DFT results

MnSr2CdO5 [Immm] by PBEsol+SOC (remark: not the ground state) -> highest spin magnetic moment among all atomic sites 2.598 μ_B, max. abs. orbital moment on a single atom 0.024 μ_B
Zn2GeVAs4 [I-42m], on the lattice of Zn2GeSiAs4 by DFT-HSE06 -> highest spin magnetic moment among all atomic sites 1.288 μ_B
beta-oxygen [R-3m], pressurized to 1 GPa by rev-vdW-DF2 -> highest spin magnetic moment among all atomic sites 0.813 μ_B
OsMg6S6O2 [I4/mmm] by rVV10 -> highest spin magnetic moment among all atomic sites 1.433 μ_B
C6H8Cl6Cu2N4 [P-1], (001) biaxial strain, ε = -1.6% by r²SCAN+D4 (remark: not the ground state) -> highest spin magnetic moment among all atomic sites 0.582 μ_B
Ir2RbCs3Cl2Br10 [Pmm2], pressurized to 2 GPa by DFT (LDA) (remark: doubtful: the smearing may have much effect on the result) -> highest spin magnetic moment among all atomic sites 0.001 μ_B
PtVHfS6 [Cm] by BEEF-vdW -> highest spin magnetic moment among all atomic sites 1.108 μ_B
CrPbF6 [I4/m] by HSEsol -> highest spin magnetic moment among all atomic sites 1.751 μ_B
Cs3MnO4 [I-42m], on the lattice of Cs3ReO4 by DFT-PBEsol -> highest spin magnetic moment among all atomic sites 1.588 μ_B
C14H8CuN6O2 [P-1], pressurized to 3 GPa by r²SCAN+D3(BJ) -> highest spin magnetic moment among all atomic sites 0.551 μ_B
TiRbSe2 [C2/c] by LAK -> highest spin magnetic moment among all atomic sites 0.888 μ_B
CoSr2B2O6 [C2/m], under biaxial strain of +3% in the (001) plane, other dimensions fixed by DFT-HSE06 -> highest spin magnetic moment among all atomic sites 2.751 μ_B